Calculated properties

We ran DFT (r2SCAN) on one impact of a neutral 25 eV Ne atom on rearranged form of amorphous Si3N4 with NH2 and NH (incident along the normal, aimed at a point 0.1 Å from the highest Si atom, on a line that passes 0.60 Å from H 0.7 Å above the top and 0.66 Å from N at the top, slab at 0 K, at the moment of the greatest force on the projectile) (remark: not checked against measurements; one trajectory, not a mean; a learned potential made the glass) and found that its potential energy (relative to the slab at rest and the projectile far away) is 8.71 eV. When one impact of a neutral 35 eV Ar atom on CH$_{3}$-functionalized amorphous SiO$_{2}$ (4.1 Si-CH$_{3}$ per nm²) (impinging along the normal, 0.1 Å off the middle of the widest gap between top atoms, lateral distances 1.83 Å to O sitting 1.7 Å below the top and 1.53 Å to O sitting 2.5 Å below the top, 0 K slab, when the force on the projectile peaks) is calculated with DFT (r2SCAN) (remark: not checked against measurements; one trajectory, not a mean; a learned potential made the glass), the potential energy (relative to the slab at rest and the projectile far away) is 15.50 eV. When one impact of a neutral 35 eV Ar atom on Br-Si(100)(2×1) with one Si-Br bond on each dimer atom (impinging along the normal 0.1 Å from the top atom (Br), path 0.10 Å from Br raised 2.1 Å above the top and 0.70 Å from Si at the top, 0 K substrate, snapshot at maximum force on the projectile) is calculated with PBEsol on r2SCAN geometries (remark: not checked against measurements; one trajectory, not a mean), the potential energy (relative to the slab at rest and the projectile far away) is 23.51 eV. We ran DFT (r2SCAN) on one impact of a neutral 25 eV Xe atom on bare W(110) slab (normal impact on a slab at 0 K, aimed 0.1 Å away from the topmost W, with a top W atom 0.10 Å off the incident axis and another W, 2.1 Å deep, 1.48 Å off it, taken when the force acting on the projectile is strongest) (remark: not checked against measurements; one trajectory, not a mean) and found that its potential energy (relative to the slab at rest and the projectile far away) is 16.15 eV. We ran RPBE on r2SCAN geometries on one impact of a neutral 25 eV N atom on clean monoclinic HfO$_{2}$($\bar{1}$11) surface (along the surface normal, aiming point 0.1 Å from the uppermost Hf atom, trajectory missing O at the top by 1.69 Å and Hf 0.9 Å below the top by 0.10 Å, 0 K slab, at the instant of maximum force on the projectile) (remark: not checked against measurements; one trajectory, not a mean) and found that its potential energy (relative to the slab at rest and the projectile far away) is 23.29 eV.